Within HSE, IrSbP (P2$_{1}$/c, no. 14) is found to have a calculated band gap of 1.44 eV. a CoNiCu$_{2}$(11$\bar{2}$0) slab (P$\bar{6}$m2, no. 187) (3.7 Å thick) was studied in GGA-PBEsol, where its work function equals 4.61 eV. an YGe$_{2}$NbO$_{6}$(010) slab (Amm2, no. 38) (6.2 Å thick) was studied in SOGGA (remark: doubtful: it includes the strain energy of another functional's geometry), where its surface energy equals 0.61 J/m2. Within r²SCAN, a neutral C-on-Si antisite (site 1 of 3) in Hf2WSi3C6 (P3m1) (36-atom cell, from the pure elements) is found to have a formation energy of 5.02 eV.